{"formula": "AlAgZr₂", "sg": "P4/mmm", "xc": "vdW-DF-cx", "density of states N(E) averaged over approximately EF ± 0.4 eV [states/eV per atom]": 0.780}